DFT results

LAK on r²SCAN geometries run on InGaZnO4 in a low-density amorphous state at 4.75 g/cm³, nearest metal to an H on metal at an O vacancy holding two H (charge 0) (remark: such values missed their lab check; a learned potential made the glass) finished: magnitude of the strongest ⁷¹Ga NMR quadrupolar coupling C_Q among 6 such Ga sites = 37.5 MHz, site-to-site variation (1σ) in the magnitude of the ⁷¹Ga nuclear quadrupole coupling constant C_Q among 6 gallium sites = 9.6 MHz